Computed values

Ir1 Y1 (space group Cmcm) / r2SCAN / root-mean-square Fermi speed ⟨v_F²⟩^(1/2): 3.86 10⁵ m/s / unscreened plasma frequency along a: 1.53 eV / ωp,b: 1.69 eV / Drude plasma frequency for E ∥ c: 2.70 eV
NbW3 (space group Immm) / r2SCAN / root-mean-square Fermi speed ⟨v_F²⟩^(1/2): 9.05 10⁵ m/s / unscreened plasma frequency along a: 6.90 eV / ωp,b: 6.85 eV / Drude plasma frequency for E ∥ c: 6.53 eV